Relaxed structures from a DFT study of Cr on Zn's site in ZnO (P63mc)

They can include metastable forms and reference structures, such as a clean host or a free molecule. Learned potentials proposed many of the starting structures, and made any amorphous part.

A periodic cell (CrO70Zn69, charge +1, net moment 3 μB), relaxed in HSE06:
140
Lattice="0 11.2078 -5.2115 8.0885 -8.4059 -5.2115 -8.0885 -8.4059 -5.2115" pbc="T T T"
O 0 -9.336 -13.667
O 0.005 -3.755 -13.671
Zn -0.026 -7.479 -13.046
Zn -1.624 -4.664 -13.023
Zn 1.618 -4.674 -13.049
Zn -3.219 -1.872 -13.036
Zn 0.007 -1.878 -13.031
Zn 3.228 -1.878 -13.031
O 0.013 -13.101 -11.058
O -1.609 -10.277 -11.053
O 1.618 -10.279 -11.061
O 0.013 -7.466 -11.085
O 3.223 -7.467 -11.084
O -1.612 -4.668 -11.05
O 1.618 -4.692 -11.086
O -3.224 -1.86 -11.054
O 0.008 -1.881 -11.055
O 3.227 -1.881 -11.055
O -1.592 0.924 -11.056
O 1.618 0.924 -11.055
O 4.827 0.924 -11.056
O -3.231 -7.469 -11.041
O -4.82 0.99 -11.011
Cr -6.471 1.815 -10.501
Zn -0.024 -14.95 -10.427
Zn -1.607 -12.147 -10.433
Zn 1.618 -12.142 -10.426
Zn 0.006 -9.335 -10.433
Zn -1.607 -6.537 -10.43
Zn 1.618 -6.542 -10.41
Zn -3.228 -3.736 -10.424
Zn 0.011 -3.744 -10.423
Zn 3.224 -3.744 -10.422
Zn -4.826 -0.954 -10.422
Zn -1.596 -0.941 -10.418
Zn 1.618 -0.939 -10.416
Zn 4.832 -0.941 -10.418
Zn -3.152 1.895 -10.408
Zn 0.019 1.867 -10.415
Zn 3.216 1.867 -10.415
Zn 6.387 1.895 -10.409
O -6.47 1.841 -8.618
O -1.605 -12.149 -8.453
O 1.618 -12.148 -8.451
O 0.009 -9.334 -8.457
O 3.227 -9.334 -8.457
O -1.606 -6.534 -8.452
O 4.841 -6.534 -8.452
O -6.471 -3.732 -8.454
O -4.853 -0.93 -8.455
O -4.858 4.652 -8.459
O -3.216 -9.339 -8.441
O -4.854 -6.543 -8.432
O 1.618 -6.534 -8.443
O -3.235 -3.735 -8.446
O 0.007 -3.733 -8.444
O 3.229 -3.733 -8.444
O 6.47 -3.735 -8.446
O -1.613 -0.934 -8.439
O 1.618 -0.932 -8.435
O 4.849 -0.934 -8.439
O -3.225 1.872 -8.441
O 0.006 1.869 -8.435
O 3.23 1.869 -8.435
O 6.461 1.872 -8.442
O -1.618 4.67 -8.447
O 1.618 4.677 -8.436
O 4.853 4.67 -8.447
Zn -4.81 -10.279 -7.842
Zn -1.593 -10.282 -7.826
Zn 1.618 -10.279 -7.822
Zn 4.828 -10.282 -7.826
Zn -3.217 -7.466 -7.829
Zn 0.005 -7.474 -7.812
Zn 3.231 -7.474 -7.813
Zn -4.853 -4.663 -7.828
Zn -1.612 -4.667 -7.822
Zn 1.618 -4.669 -7.805
Zn 4.847 -4.667 -7.822
Zn -6.471 -1.869 -7.823
Zn -3.23 -1.87 -7.819
Zn 0.005 -1.869 -7.805
Zn 3.231 -1.869 -7.805
Zn 6.465 -1.87 -7.819
Zn -4.827 0.927 -7.834
Zn -1.605 0.93 -7.807
Zn 1.618 0.93 -7.797
Zn 4.841 0.931 -7.807
Zn -3.229 3.742 -7.811
Zn 0.001 3.738 -7.816
Zn 3.235 3.738 -7.816
Zn -1.634 6.534 -7.824
Zn 1.618 6.541 -7.823
O -6.471 -7.59 -5.813
O -3.225 -7.468 -5.847
O 0.003 -7.474 -5.835
O 3.232 -7.474 -5.835
O 6.46 -7.467 -5.847
O -4.866 -4.695 -5.846
O -1.62 -4.664 -5.841
O 1.618 -4.666 -5.824
O 4.855 -4.664 -5.841
O -3.245 -1.871 -5.842
O 0.001 -1.863 -5.817
O 3.234 -1.863 -5.817
O -1.622 0.937 -5.829
O 1.618 0.93 -5.809
O -3.241 3.738 -5.839
O 0 3.746 -5.834
O 3.235 3.746 -5.834
O -1.629 6.546 -5.842
O 1.618 6.578 -5.837
O -0.035 9.396 -5.803
Zn -4.83 -6.545 -5.216
Zn -1.605 -6.527 -5.214
Zn 1.618 -6.537 -5.206
Zn 4.84 -6.527 -5.214
Zn -3.247 -3.741 -5.221
Zn -0.004 -3.737 -5.208
Zn 3.239 -3.736 -5.208
Zn -4.86 -0.93 -5.221
Zn -1.63 -0.934 -5.216
Zn 1.618 -0.938 -5.188
Zn 4.865 -0.934 -5.216
Zn -3.246 1.869 -5.218
Zn -0.005 1.877 -5.212
Zn 3.24 1.877 -5.211
Zn -1.625 4.671 -5.213
Zn 1.618 4.685 -5.222
Zn -0.027 7.453 -5.211
O -3.248 -3.743 -3.242
O -0.009 -3.732 -3.217
O 3.244 -3.732 -3.217
O 1.618 -0.954 -3.168
O -1.638 -0.933 -3.23
O 0 1.863 -3.221
Zn -0.044 -1.873 -2.632
Zn -1.636 0.94 -2.617
Zn 1.617 0.942 -2.646
Zn 0 3.743 -2.616

A periodic cell (CrO70Zn69, charge +1, net moment 3 μB), relaxed in HSE06:
140
Lattice="0 11.2078 -5.2115 8.0885 -8.4059 -5.2115 -8.0885 -8.4059 -5.2115" pbc="T T T"
O 0 -9.337 -13.67
O 0.005 -3.756 -13.674
Zn 1.618 -4.675 -13.052
Zn -0.025 -7.48 -13.049
Zn -1.624 -4.666 -13.025
Zn -3.219 -1.873 -13.038
Zn 0.008 -1.879 -13.034
Zn 3.228 -1.879 -13.034
O 0.013 -13.102 -11.06
O -1.608 -10.278 -11.056
O 1.618 -10.28 -11.064
O 0.013 -7.467 -11.088
O 3.223 -7.468 -11.087
O -1.612 -4.669 -11.053
O 1.618 -4.694 -11.089
O -3.224 -1.861 -11.056
O 0.008 -1.882 -11.058
O 3.227 -1.882 -11.058
O -1.592 0.923 -11.059
O 1.618 0.923 -11.058
O 4.827 0.923 -11.059
O -3.231 -7.47 -11.043
O -4.819 0.989 -11.014
Cr -6.47 1.814 -10.504
Zn -0.024 -14.951 -10.43
Zn -1.607 -12.148 -10.436
Zn 1.618 -12.143 -10.429
Zn 0.007 -9.337 -10.436
Zn -1.607 -6.538 -10.433
Zn 1.618 -6.543 -10.413
Zn -3.228 -3.737 -10.427
Zn 0.011 -3.745 -10.425
Zn 3.225 -3.745 -10.425
Zn -4.826 -0.955 -10.425
Zn -1.596 -0.942 -10.42
Zn 1.618 -0.94 -10.419
Zn 4.832 -0.942 -10.42
Zn -3.151 1.894 -10.411
Zn 0.019 1.866 -10.418
Zn 3.217 1.866 -10.418
Zn 6.387 1.894 -10.411
O -6.469 1.839 -8.62
O -1.605 -12.15 -8.456
O 1.618 -12.149 -8.454
O 0.009 -9.335 -8.46
O 3.227 -9.335 -8.46
O -1.606 -6.536 -8.455
O 4.841 -6.535 -8.455
O -6.471 -3.733 -8.457
O -4.853 -0.931 -8.458
O -4.858 4.65 -8.462
O -3.215 -9.34 -8.443
O -4.853 -6.544 -8.435
O 1.618 -6.535 -8.446
O -3.234 -3.736 -8.449
O 0.007 -3.735 -8.447
O 3.229 -3.734 -8.447
O 6.47 -3.736 -8.449
O -1.613 -0.935 -8.441
O 1.618 -0.933 -8.437
O 4.849 -0.935 -8.441
O -3.225 1.871 -8.444
O 0.006 1.868 -8.438
O 3.23 1.868 -8.438
O 6.461 1.871 -8.444
O -1.618 4.669 -8.45
O 1.618 4.676 -8.439
O 4.853 4.669 -8.449
Zn -4.81 -10.28 -7.845
Zn -1.592 -10.283 -7.828
Zn 1.618 -10.28 -7.825
Zn 4.828 -10.283 -7.828
Zn -3.217 -7.467 -7.832
Zn 0.005 -7.475 -7.815
Zn 3.231 -7.475 -7.815
Zn -4.853 -4.664 -7.831
Zn -1.612 -4.668 -7.825
Zn 1.618 -4.67 -7.807
Zn 4.847 -4.668 -7.825
Zn -6.471 -1.87 -7.826
Zn -3.23 -1.871 -7.821
Zn 0.005 -1.871 -7.808
Zn 3.231 -1.87 -7.807
Zn 6.465 -1.871 -7.821
Zn -4.826 0.926 -7.836
Zn -1.605 0.929 -7.81
Zn 1.618 0.929 -7.8
Zn 4.841 0.929 -7.81
Zn -3.229 3.74 -7.814
Zn 0.001 3.737 -7.819
Zn 3.235 3.737 -7.819
Zn -1.634 6.533 -7.827
Zn 1.618 6.54 -7.826
O -3.225 -7.469 -5.85
O 6.46 -7.469 -5.85
O -6.472 -7.591 -5.816
O 0.003 -7.475 -5.837
O 3.232 -7.475 -5.837
O -4.866 -4.697 -5.849
O -1.62 -4.665 -5.844
O 1.618 -4.667 -5.827
O 4.855 -4.665 -5.843
O -3.244 -1.872 -5.845
O 0.001 -1.864 -5.82
O 3.235 -1.864 -5.82
O -1.621 0.936 -5.832
O 1.618 0.929 -5.812
O -3.241 3.737 -5.841
O 0 3.745 -5.837
O 3.235 3.745 -5.837
O -1.629 6.545 -5.845
O 1.618 6.577 -5.839
O -0.034 9.396 -5.805
Zn -4.83 -6.546 -5.219
Zn -1.605 -6.528 -5.217
Zn 1.617 -6.538 -5.209
Zn 4.84 -6.528 -5.217
Zn -3.247 -3.743 -5.224
Zn -0.004 -3.738 -5.211
Zn 3.239 -3.737 -5.21
Zn -4.859 -0.931 -5.224
Zn -1.63 -0.935 -5.219
Zn 1.618 -0.939 -5.191
Zn 4.866 -0.935 -5.219
Zn -3.246 1.868 -5.221
Zn -0.005 1.876 -5.214
Zn 3.24 1.876 -5.214
Zn -1.625 4.67 -5.216
Zn 1.617 4.685 -5.225
Zn -0.027 7.452 -5.214
O -3.248 -3.744 -3.245
O -0.008 -3.733 -3.22
O 3.244 -3.733 -3.22
O 1.618 -0.955 -3.171
O -1.638 -0.934 -3.233
O 0 1.862 -3.223
Zn -0.043 -1.874 -2.635
Zn -1.636 0.939 -2.62
Zn 1.618 0.94 -2.649
Zn 0 3.742 -2.619
